crystal  symmetry  system  functional  result
Ca3SmMn4O12  Pm  -  PBE+U  lattice constant a 5.362 Å; lattice constant b 7.612 Å; c lattice constant 5.452 Å; β (conventional cell) 90.10 deg
trigonal K3Cl2Br  P-3m1  under biaxial strain of -2% in the (0001) plane  PBE  lattice constant a 5.338 Å; D_calc 2.474 g/cm³; mean nearest-neighbour (NN) spacing 3.299 Å; shortest Br nearest-neighbour distance 3.374 Å
monoclinic Rb4NCl  C2/m  under biaxial strain of -3.6% in the (001) plane  PBEsol  lattice constant a 14.44 Å; lattice constant b 4.357 Å; c lattice constant 8.324 Å; D_calc 2.514 g/cm³; mean nearest-neighbour (NN) spacing 2.874 Å; shortest N nearest-neighbour distance 2.773 Å
orthorhombic Mn2Li2Ge2O7  Ama2  -  PBE+U  lattice constant a 14.40 Å; lattice constant b 9.753 Å; c lattice constant 5.418 Å